{"compound": "monoclinic LiHg2AlO4", "space_group": "P2/c, #13", "method": "r2SCAN meta-GGA", "magnetization M [Bohr magnetons per atom]": 0.00}
{"compound": "orthorhombic CuInZrS3", "space_group": "Cmcm, #63", "method": "r²SCANh", "magnetization M [Bohr magnetons per atom]": 0.00}
{"compound": "cubic Ba2GaNbO6", "space_group": "Fm-3m, #225", "method": "r2SCAN meta-GGA", "magnetization M [Bohr magnetons per atom]": 0.00}
{"compound": "monoclinic LiBeB5As", "space_group": "C2/m, #12", "method": "r²SCAN+rVV10", "magnetization M [Bohr magnetons per atom]": 0.00}
{"compound": "triclinic Y2BiGaO7", "space_group": "P-1, #2", "method": "r2SCAN meta-GGA", "magnetization M [Bohr magnetons per atom]": 0.00}
{"compound": "tetragonal LiY2Rh2", "space_group": "P4/mbm, #127", "method": "DFT (PBEsol)", "magnetization M [Bohr magnetons per atom]": 0.00}
{"compound": "triclinic (NH4)4KMgZn6In2F21", "space_group": "P1, #1", "method": "r2SCAN meta-GGA", "magnetization M [Bohr magnetons per atom]": 0.00}
{"compound": "orthorhombic LaCu3Al2", "space_group": "Cmmm, #65", "method": "r2SCAN meta-GGA", "magnetization M [Bohr magnetons per atom]": 0.00}